Computed values

Q: What does PBEsol give for NbWCr2N2 (P4mm)?
A: The DOS within ~0.2 eV of EF is 0.404 states/eV per atom.

Task: estimate the PBEsol result for LaAlGa2S6 (P4/mmm).
Answer: DOS within ~0.2 eV of EF 0.641 states/eV per atom

Q: What does PW91 give for AuInSn (Cm) (under biaxial strain of +3% in the (001) plane)?
A: The DOS within ~0.2 eV of EF is 0.335 states/eV per atom.

Q: What does PBEsol give for TaGaP (P-62m)?
A: The DOS within ~0.2 eV of EF is 0.458 states/eV per atom.